Calculated properties

Q: What does GFN1-xTB (tight binding) give for Sn3Ge (No. 115)?
A: The mixing energy relative to Ge and Sn in the Fd-3m structure is -181.4 meV/atom.

Q: What does GFN1-xTB (tight binding) give for Sn5Ge3 (No. 215)?
A: The mixing energy relative to Ge and Sn in the Fd-3m structure is -199.1 meV/atom.